First-principles data

When orthorhombic GaO (No. 44) is calculated with r²SCAN, the ρ_calc is 4.65 g/cc and the cohesive energy is 4.57 eV per atom.

When tetragonal RhPb6 (No. 123) is calculated with r²SCAN, the ρ_calc is 11.38 g/cc, the energy relative to competing phases is 85 meV/atom, the cohesive energy is 3.18 eV per atom and the total density of states (TDOS) at EF is 0.65 per eV per atom.

We ran r²SCAN on rhombohedral Hg6(PF6)Te4F3 (No. 146) and found that its ρ_calc is 5.38 g/cc, its energy relative to competing phases is 4 meV/atom and its cohesive energy is 2.64 eV per atom.

We ran r²SCAN on triclinic Nd6Ti8O25 (No. 2) and found that its ρ_calc is 5.57 g/cc and its energy relative to competing phases is 48 meV/atom.

We ran r²SCAN on orthorhombic Mo4Ni3Al5B4 (No. 47) and found that its ρ_calc is 6.68 g/cc, its energy relative to competing phases is 46 meV/atom, its cohesive energy is 5.48 eV per atom and its total density of states (TDOS) at EF is 0.35 per eV per atom.

When trigonal PdBeSi3 (No. 156) is calculated with r²SCAN, the ρ_calc is 3.89 g/cc, the energy relative to competing phases is 231 meV/atom, the cohesive energy is 4.39 eV per atom and the total density of states (TDOS) at EF is 0.34 per eV per atom.

We ran r2SCAN+rVV10 on YPtP (P63/mmc) and found that its ρ_calc is 9.26 g/cc, its energy relative to competing phases is 9 meV/atom, its cohesive energy is 6.18 eV per atom and its total density of states (TDOS) at EF is 0.41 per eV per atom.

We ran r2SCAN+rVV10 on LaNiC2 (Amm2) and found that its ρ_calc is 6.68 g/cc, its energy relative to competing phases is -42 meV/atom, its cohesive energy is 6.50 eV per atom and its total density of states (TDOS) at EF is 0.51 per eV per atom.

When rhombohedral Mg2Ni2H3 (No. 166) is calculated with r²SCAN, the ρ_calc is 4.45 g/cc, the cohesive energy is 3.02 eV per atom and the total density of states (TDOS) at EF is 0.228 per eV per atom.

We ran r²SCAN on tetragonal HoPdHS (No. 129) and found that its ρ_calc is 8.76 g/cc and its total density of states (TDOS) at EF is 0.058 per eV per atom.

When hexagonal Tl3VO3S (No. 173) is calculated with r²SCAN, the ρ_calc is 5.94 g/cc, the energy relative to competing phases is 52 meV/atom and the cohesive energy is 4.24 eV per atom.

When GaP (F-43m) is measured, the density is 4.133 g/cm³ (single crystal) and the cohesive energy is 3.56 eV per atom. When cubic GaP is calculated with r²SCAN, the ρ_calc is 4.13 g/cc, the energy relative to competing phases is -459 meV/atom and the cohesive energy is 3.64 eV per atom.